First-principles data

Q: What does r²SCAN give for Ti4GeN2 (Cmcm) (+3% uniaxial strain along [100])?
A: The mean density of states in a window of roughly ±0.4 eV centred on E_F is 0.456 states/eV per atom, the strain energy E_s is 7.743 meV atom⁻¹ and the uniaxial tensile stress (negative in compression) is 6.661 GPa.

Task: estimate the HSE result for the magnesium cadmium zinc selenide MgCd4Zn3Se8 (P3m1).
Answer: enthalpy of formation -0.86 eV per atom

Task: estimate the r2SCAN+D4 result for C2H8ClN (C2/m).
Answer: volume 9.3 Å3/atom

Task: estimate the r²SCAN result for intermetallic TaZrCo4Mo2 (P-4m2).
Answer: enthalpy of formation 0.29 eV per atom

Task: estimate the HSE result for delafossite InAgO2 (R-3m) (+2.25% shear deformation between [1-100] and [11-20]).
Answer: average nearest-neighbour interatomic distance 2.105 angstrom, minimum first-shell coordination distance d_min of Ag 2.083 angstrom and d_max from Ag to its first coordination shell 2.083 angstrom

Q: What does LDA give for CrB-type VB?
A: The mean density of states in a window of roughly ±0.2 eV centred on E_F is 0.311 states/eV per atom and the Fermi velocity averaged over the Fermi surface is 3.985 10⁵ m/s.

Q: What does optB88-vdW give for intermetallic MnZn (P4/mmm) (remark: doubtful)?
A: The magnetic moment per atom is 1.39 μB/atom.

Task: estimate the PBEsol+SOC result for InMn2Rh3 (P4/mmm).
Answer: magnetic moment per atom 1.37 μB/atom

Q: What does PET-OMAD-S (machine-learned potential) give for Sn2BiScSe5 (Cmc21) (remark: without LO-TO splitting)?
A: The highest phonon wavenumber at q = 0 (without LO–TO splitting) is 235 1/cm.

Task: estimate the SevenNet-l3i5 (machine-learned potential) result for Mg6AgGa2 (P-62m) (on the lattice of Mg6CuGa2).
Answer: bulk modulus B 53 GPa

Q: What does HSE give for Sc3As2Te (P-3m1)?
A: The theoretical E_g is 0.00 eV.

Task: estimate the r²SCAN result for the hafnium aluminum carbide HfAl2C2 (P3m1).
Answer: mean density of states in a window of roughly ±0.2 eV centred on E_F 0.350 states/eV per atom